Calculated properties

[GGA-PBEsol] Ti2MoRu3 in P4/mmm: electronic DOS in a window of about ±0.2 eV centered on the Fermi energy = 0.635 states/eV per atom, ħω_p (directional average) = 4.913 eV, ω_p (basal plane) = 5.408 eV, Drude plasma energy ħω_p along the c axis = 3.731 eV, direction-averaged ρλ = 10.16 10⁻¹⁶ Ω m², ρ_0λ within the basal plane = 8.637 10⁻¹⁶ Ω m²